Simulation summary

With ωB97M-V//ωB97X-D3(BJ), we obtain for the CO⁺ + Mn(CO)4 + 2e⁻ fragmentation channel of gas-phase Mn(CO)5 under electron impact (remark: not checked against measurements; the double hybrid and the other functionals disagree; a ground state's spin is unsure) an Eth (thermochemical, 0 K) of 15.93 eV.